DFT results

With harmonic transition-state theory on rev-vdW-DF2, we obtain for the reaction Al(acac)(CH3)2* → Al(CH3)2* + acac* on Ru(0001) (acac: acetylacetonate) (remark: this method missed its lab check on barriers; only an estimate, as no saddle converged; further bonds break past the saddle) a 300 °C reverse rate constant per site at unit coverages, log10(k/s⁻¹) of 9.6 and a log10 of the reactive sticking coefficient at 300 °C of 0.0.
Calculations on the reaction CH2NH2* → CH2NH* + H* on Si-terminated hexagonal MoSi2(10-11) with harmonic transition-state theory on optB88-vdW//rev-vdW-DF2 (remark: the same calculation in rev-vdW-DF2 missed its lab check on barriers) yield a 300 °C reverse rate constant per site at unit coverages, log10(k/s⁻¹) of 1.6.
With harmonic transition-state theory on optB88-vdW//rev-vdW-DF2, we obtain for the dissociation of adsorbed HCOOH into adsorbed COOH and H on F-precovered Mo(110) (7.1 F atoms per nm²) (simulation cell of 1.12 nm² in the surface plane) (remark: the same calculation in rev-vdW-DF2 missed its lab check on clean surfaces' barriers; the barrier may be too high, as the path starts above the reactants' lowest state; the layer rearranges into a higher form than its reference, and a lower one may exist) a 300 °C reverse rate constant per site at unit coverages, log10(k/s⁻¹) of 6.7.
Calculations on the fragmentation of adsorbed SiFCH3 into CH3 and SiF adspecies on Si-terminated t-WSi2(112) with harmonic transition-state theory on rev-vdW-DF2 (remark: this method missed its lab check on barriers; the surface itself rearranges) yield a 300 °C reverse rate constant per site at unit coverages, log10(k/s⁻¹) of 1.3.
With harmonic transition-state theory on RPBE//rev-vdW-DF2, we obtain for SiBrI* → SiBr* + I* on the Si-terminated TaSi2(10-12) surface (remark: the surface itself rearranges) a 300 °C reverse rate constant per site at unit coverages, log10(k/s⁻¹) of 6.2.
Calculations on the Al(CH3)3Cl* fragmentation step giving Al(CH3)2Cl* + CH3* on an Al3Sc(111) slab with an Al/Sc mixed termination with harmonic transition-state theory on RPBE//rev-vdW-DF2 yield a 300 °C reverse rate constant per site at unit coverages, log10(k/s⁻¹) of 3.7.
With harmonic transition-state theory on RPBE//rev-vdW-DF2, we obtain for the reaction Al(acac)I2* → AlI2* + acac* on Al-terminated θ-CuAl2(001) (acac: acetylacetonate) (remark: the surface itself rearranges; DFT didn't follow the whole path) a 300 °C reverse rate constant per site at unit coverages, log10(k/s⁻¹) of 3.4.
Calculations on the reaction CH2OH* → HCHO* + H* on Al-terminated Al3Ta(110) with harmonic transition-state theory on RPBE//rev-vdW-DF2 (remark: a lower minimum than the products' lies just after the saddle) yield a 300 °C reverse rate constant per site at unit coverages, log10(k/s⁻¹) of 10.0.
Calculations on the reaction Al(CH3)2Cl* + TiBr4* → Al(CH3)2BrCl* + TiBr3* on the Al-terminated Al3Ti(110) surface with harmonic transition-state theory on rev-vdW-DF2 (remark: this method missed its lab check on barriers; the program warned about an electronic state; only an estimate, as no saddle converged) yield a 300 °C reverse rate constant per site at unit coverages, log10(k/s⁻¹) of 8.5.
Calculations on the reaction CH3NC(CH3)N* → CH3NC(CH2)N* + H* on Al-terminated RuAl(100) with harmonic transition-state theory on RPBE//rev-vdW-DF2 yield a 300 °C reverse rate constant per site at unit coverages, log10(k/s⁻¹) of 0.8.
Calculations on the reaction CH3O* → HCHO* + H* on Si-terminated C49-TiSi2(021) (axes a < c < b) with harmonic transition-state theory on rev-vdW-DF2 (remark: this method missed its lab check on barriers; the surface itself rearranges) yield a 300 °C reverse rate constant per site at unit coverages, log10(k/s⁻¹) of 2.2.
With harmonic transition-state theory on RPBE//rev-vdW-DF2, we obtain for the reaction N2* → 2 N* on Sc/Si-terminated ScSi(010) (axes c < a < b) (remark: a lower minimum than the products' lies just after the saddle; an earlier saddle may be higher; no saddle was found on the path) a 300 °C reverse rate constant per site at unit coverages, log10(k/s⁻¹) of 3.6.
Calculations on the reaction Mo(HN(CH3)2)N* → MoN* + HN(CH3)2* on Mo/N-terminated β-Mo2N(001) with harmonic transition-state theory on optB88-vdW//rev-vdW-DF2 (remark: the same calculation in rev-vdW-DF2 missed its lab check on barriers) yield a 300 °C reverse rate constant per site at unit coverages, log10(k/s⁻¹) of 6.4.
With harmonic transition-state theory on RPBE//rev-vdW-DF2, we obtain for the reaction C2H6* → 2 CH3* on Ru/Si-terminated CsCl-type RuSi(110) a 300 °C reverse rate constant per site at unit coverages, log10(k/s⁻¹) of -5.7 and a log10 of the reactive sticking coefficient at 300 °C of -30.3.
With harmonic transition-state theory on RPBE//rev-vdW-DF2, we obtain for the reaction NbCp(CO)3* → Nb(CO)3* + (Cp)* on Si-terminated NbSi2(10-12) (remark: the saddle has no imaginary mode on a rigid slab; the surface itself rearranges; the barrier may be too low, as DFT didn't follow the whole path; the barrier may be far too high, as the path may not begin at the reactant's lowest pose; DFT didn't follow the whole path) a 300 °C reverse rate constant per site at unit coverages, log10(k/s⁻¹) of -5.6.
With harmonic transition-state theory on optB88-vdW//rev-vdW-DF2, we obtain for Ir(C2H5)(CO)3* + H* → Ir(CO)3* + C2H6* on Ir(111) (remark: the same calculation in rev-vdW-DF2 missed its lab check on barriers; the barrier may be far too high, as the path may not begin at the reactant's lowest pose; only an estimate, as no saddle converged) a 300 °C reverse rate constant per site at unit coverages, log10(k/s⁻¹) of 1.4.
Calculations on the dissociation of adsorbed Ta(HBr)(NH2)Br2 to adsorbed Ta(NH2)Br2 and HBr on N-terminated ε-TaN(10-11) with harmonic transition-state theory on rev-vdW-DF2 (remark: this method missed its lab check on barriers; only an estimate, as no saddle converged) yield a 300 °C reverse rate constant per site at unit coverages, log10(k/s⁻¹) of 7.9.
With harmonic transition-state theory on RPBE//rev-vdW-DF2, we obtain for the surface step N(CH3)2* + N2H4* → HN(CH3)2* + NH2NH* on the Hf/N-terminated (100) face of HfN (remark: the program warned about an electronic state; a lower minimum than the products' lies just after the saddle) a 300 °C reverse rate constant per site at unit coverages, log10(k/s⁻¹) of 11.9.
With harmonic transition-state theory on RPBE//rev-vdW-DF2, we obtain for the loss of the acac ligand from Al(acac)Cl2* yielding AlCl2* + acac* on the Al/Rh termination of RhAl(110) (acac: acetylacetonate) (remark: DFT didn't follow the whole path) a 300 °C reverse rate constant per site at unit coverages, log10(k/s⁻¹) of 9.7 and a log10 of the reactive sticking coefficient at 300 °C of -17.8.
With harmonic transition-state theory on optB88-vdW//rev-vdW-DF2, we obtain for the reaction RhCl(PF3)2* → Rh(PF3)2* + Cl* on Rh(211) (remark: the same calculation in rev-vdW-DF2 missed its lab check on barriers; it probably has a faster way to split) a 300 °C reverse rate constant per site at unit coverages, log10(k/s⁻¹) of 6.6 and a log10 of the reactive sticking coefficient at 300 °C of 0.0.
With harmonic transition-state theory on RPBE//rev-vdW-DF2, we obtain for the H-transfer step from adsorbed CoH(PF3) to the Co(0001) surface, CoH(PF3)* → Co(PF3)* + H* (remark: a bond is so stretched that an adsorbate may be little more than its pieces; a ligand is bound by another atom than usual) a 300 °C reverse rate constant per site at unit coverages, log10(k/s⁻¹) of 11.3.
Calculations on *Si3H8 → *SiH3SiH2 + *SiH3 on the Si-terminated (110) facet of Mo3Si with harmonic transition-state theory on optB88-vdW//rev-vdW-DF2 (remark: the same calculation in rev-vdW-DF2 missed its lab check on barriers; an adsorbate has partly split; an earlier saddle may be higher; it probably has a faster way to split) yield a 300 °C reverse rate constant per site at unit coverages, log10(k/s⁻¹) of 2.0.
With harmonic transition-state theory on r2SCAN+rVV10//rev-vdW-DF2, we obtain for SiCl3OC(CH3)(CHC(CH3)(O))* → SiCl2OC(CH3)(CHC(CH3)(O))* + Cl* on Si-terminated CoSi2(111) (remark: the same calculation in rev-vdW-DF2 missed its lab check on barriers) a 300 °C reverse rate constant per site at unit coverages, log10(k/s⁻¹) of -6.6 and a log10 of the reactive sticking coefficient at 300 °C of -3.7.
Calculations on the reaction Ti(CH3CH(CH3)O)3N* → Ti(CH3CH(CH3)O)3* + N* on N/Ti-terminated TiN(100) with harmonic transition-state theory on rev-vdW-DF2 (remark: this method missed its lab check on barriers; the saddle has no imaginary mode on a rigid slab; a lower minimum than the products' lies just after the saddle) yield a 300 °C reverse rate constant per site at unit coverages, log10(k/s⁻¹) of 11.8.